Computed values

InGaAl₄N₆ (space group Pm, no. 6) / mBJ (remark: doubtful) / hole eff. mass (directional harmonic avg.): 0.985 m₀
Mg3Zn3Te2Se4 (space group Cm) / revPBE (remark: doubtful: it includes the strain energy of another functional's geometry) / excess enthalpy over a mechanical mixture of P3m1 MgZnTe₂ and P3m1 MgZnSe₂: 9.077 meV per atom